First-principles data

SevenNet-l3i5 (machine-learned potential) run on NiRu5Si6 (No. 12), uniaxially strained by +2% along [010], zero transverse strain finished: ΔE vs. the undeformed cell = 5.856 meV/atom, uniaxial stress σ (positive in tension) = 7.210 GPa
HSE12s run on NiPd3Mn4 (No. 139) finished: calculated band gap = 0.00 eV